DFT results

Within MACE-MPA-0 (machine-learned potential), TaScO4 (space group P-4m2) (remark: without LO-TO splitting) is found to have a maximum zone-center phonon frequency (no LO-TO splitting) of 647 cm^-1.
PbTlI2Br (space group P4/mmm) was studied in PET-MAD-S 1.6 (machine-learned potential), where its mean atomic volume equals 46.0 A^3/atom.